| Crystal | Symmetry | Case | Method | Remark | Result | measured |
|---|---|---|---|---|---|---|
| 1T-TiTe2 | P-3m1 | +1.2% uniaxial strain along [1-100] | PBE+D3(BJ) | - | lattice constant a 3.727 Å; lattice constant c 6.352 Å; density 6.636 g/cm³; mean distance to the nearest neighbour 2.748 Å; shortest distance from Ti to its first shell of neighbours 2.748 Å; longest distance from Ti to its first shell of neighbours 2.757 Å | unstrained TiTe2 (P-3m1): a = 3.774 Å, density = 6.24 g/cm³ |
| InSbSe$_4$ | #65 | - | PBEsol | - | energy of formation -0.04 eV per atom | - |
| InGaScAlO$_6$ | #146 | +0.5% uniaxial deformation along [0001] | PBEsol | - | volume 10.6 Å³ per atom | - |
| FeMo2 | P-3m1 | P-3m1 order with 67% unlike pairs | r²SCAN+rVV10 | doubtful: it includes the strain energy of another functional's geometry | energy relative to the P-3m1 order with 50% unlike pairs 35.41 meV/atom | - |
| Zn8S5Se3 | P3m1 | +1% uniaxial strain along [1-100] | PBEsol | - | mean electron mass 0.14 electron masses | - |
| RuZr$_2$N$_3$ | #164 | - | PBEsol | - | density of states within about 0.2 eV of the Fermi level 0.320 states/eV per atom | - |
| Ni2FeMo | P4/mmm | - | PBE | - | volume 12.3 Å³ per atom | - |
| LaScH$_6$ | #166 | - | PBE | doubtful | density of states within about 0.2 eV of the Fermi level 0.074 states/eV per atom | - |